1. BaScSe2 (R-3m): r²SCAN volume 26.8 Å³/atom